Q: What does DFT (r2SCAN) give for orthorhombic In₄Pd₂YBa (Amm2)?
A: The unscreened Drude plasma energy is 3.24 eV, the lowest bare plasma energy over all polarisations is 3.04 eV, the lowest plasmon frequency is 11.37 eV, the solar absorptivity of the opaque material is 42 %, the T_vis of a 10 nm film is 22 % and the hyperbolic spectral bandwidth Δ(ħω) is 0.00 eV.

Task: estimate the DFT (r2SCAN) result for cubic Ga₄Ru₄Ba₃ (I4̄3m).
Answer: unscreened Drude plasma energy 1.22 eV, lowest plasmon frequency 11.41 eV, negative of the ratio of the real to the imaginary part of the permittivity at 633 nm 0.27, solar absorptivity of the opaque material 43 %, T_vis of a 10 nm film 40 % and average imaginary part of the interband relative permittivity (800–2500 nm) 49